Calculated properties

Q: What does PBEsol on HSE06 geometries give for a complex of a substitutional zinc impurity and a substitutional zinc impurity in Si-I (charge 0, spin 1, about D3d symmetry, nucleus: Si with 4 Si at 2.34 to 2.36 Å, 2.34 Å from the atom with the most spin, mean of 12 alike) (remark: the ground state is unsure; probably depends on the cell's size)?
A: The integrated spin magnetization in the atom's Voronoi volume is 0.017 electrons.